HSE run on Ag5RbS3 (P-62c, #190) finished: theoretical energy gap = 1.29 eV
r²SCAN shifted to the HSE06 gap run on Sb2O3 (Pccn) finished: direct absorption edge (α = 1 μm⁻¹) = 3.42 eV, theoretical absorption onset energy minus bandgap = 0.23 eV, direct absorption edge (α = 10 μm⁻¹) = 4.27 eV, absorption coefficient at 589 nm from direct transitions = 0.00 per μm, photovoltaic efficiency limit of a 0.5 μm film from direct optical transitions = 1.9 %